DFT results

compound	symmetry	case	measured	theory	remark	result
ZnPbO2	P4mm, No. 99	-1% [100] uniaxial strain	-	LDA	doubtful	hole mass (harmonic mean over directions) 0.814 m_e
Ge3Si5	Cm, No. 8	-1.5% [100] uniaxial strain	-	PBEsol	-	hole mass (harmonic mean over directions) 0.166 m_e; energy relative to the unstrained cell 2.400 meV/atom; uniaxial stress, positive in tension -2.449 GPa
low quartz (SiO2)	-	-	-	PBEsol	doubtful	hole mass (harmonic mean over directions) 3.266 m_e
In2Ga2AlP5	R3m	at 0.5 GPa	-	PBE+D3(BJ)	-	hole mass (harmonic mean over directions) 0.218 m_e
GaB7N8	Imm2	at 1 GPa	-	r2SCAN+D3(BJ)	-	hole mass (harmonic mean over directions) 0.783 m_e
InAl4P2As3	R3m, No. 160	-	-	PBE+D3(BJ)	-	hole mass (harmonic mean over directions) 0.279 m_e
HFeO2	P-1	at 4 GPa	-	revTPSS	doubtful	hole mass (harmonic mean over directions) 2.335 m_e
GaAl2N2P	P21, No. 4	-	-	GLLB-SC	doubtful	hole mass (harmonic mean over directions) 0.565 m_e
zinc-blende CuCl	-	-	hole mass = 1.8 m_e (single crystal)	r²SCAN	-	hole mass (harmonic mean over directions) 1.012 m_e
cubic perovskite YAlO3	-	external pressure of 2.5 GPa	-	PBEsol	-	hole mass (harmonic mean over directions) 0.729 m_e
KNaH2Te2	Pm, No. 6	+2.4% [010] uniaxial strain	-	PBE	-	hole mass (harmonic mean over directions) 0.646 m_e; energy relative to the unstrained cell -0.095 meV/atom; uniaxial stress, positive in tension 0.011 GPa
Si2CGe	I-42d, No. 122	under biaxial strain of +2% in the (001) plane, other dimensions fixed	-	PBEsol	doubtful: the gap is so narrow that the bands may be inverted	hole mass (harmonic mean over directions) 0.481 m_e
In8Te4Se3S	P3m1, No. 156	-	-	r2SCAN+D3(BJ)	-	hole mass (harmonic mean over directions) 0.159 m_e
MoSe2	-	sheet, +1.2% in-plane uniaxial strain perpendicular to the shortest lattice vector	-	PBE	-	hole mass (harmonic mean over directions) 0.625 m_e; energy relative to the unstrained cell 1.468 meV/atom; uniaxial stress, positive in tension 1.166 N/m
rutile SnO2	P42/mnm, No. 136	under biaxial strain of +1.5% in the (001) plane, other dimensions fixed	-	LDA	-	hole mass (harmonic mean over directions) 1.449 m_e; energy relative to the unstrained cell 6.335 meV/atom; mean in-plane stress, positive in tension 5.322 GPa
Ba2ZrTiO6	Fm-3m, No. 225	+1.5% [110] uniaxial strain	-	r²SCAN	-	hole mass (harmonic mean over directions) 1.257 m_e; energy relative to the unstrained cell 2.534 meV/atom; uniaxial stress, positive in tension 3.916 GPa